Simulation summary

| compound | space group | functional | remark | mixing energy relative to SrZnC2N4 and SrCdC2N4 in the Cmcm structure [meV per atom] |
|---|---|---|---|---|
| C4 Cd1 N8 Sr2 Zn1 | Amm2, #38 | PBEsol | doubtful: the cell and its end members may not have kept one structure | 8.286 |